Formula	Space group	Method	Result
Co2FeTi3	P4/mmm, no. 123	r2SCAN meta-GGA	average Ti Bader charge 1.30 e; average Fe Bader charge -1.30 e; average Co Bader charge -1.30 e
IrY2Li	Fm-3m, no. 225	r2SCAN meta-GGA	average Li Bader charge 0.81 e; average Y Bader charge 1.40 e; average Ir Bader charge -3.60 e
Mn2AmCmO6	Pmn21	r2SCAN+U	average Mn Bader charge 1.79 e; average Am Bader charge 2.10 e; Bader partial charge averaged over Cm sites 2.13 e; average O Bader charge -1.30 e
ferrous hydrazinium sulfate	P-1, no. 2	r2SCAN+U+rVV10	average Fe Bader charge 1.53 e; average N Bader charge -0.80 e; average H Bader charge 0.50 e; average S Bader charge 4.07 e; average O Bader charge -1.43 e
CoSnF4	C2	r2SCAN+U	average Co Bader charge 1.56 e; average Sn Bader charge 1.60 e; average F Bader charge -0.79 e
Ti4Nb4Mo3	C2/m	r2SCAN meta-GGA	average Ti Bader charge 0.90 e; average Nb Bader charge -0.17 e; average Mo Bader charge -0.98 e
Zr4HfN6	Cmcm, no. 63	r2SCAN meta-GGA	average Hf Bader charge 2.38 e; average Zr Bader charge 2.18 e; average N Bader charge -1.85 e
laihunite (Fe3Si2O8)	-	r2SCAN+U	average Fe Bader charge 1.83 e; average Si Bader charge 3.30 e; average O Bader charge -1.51 e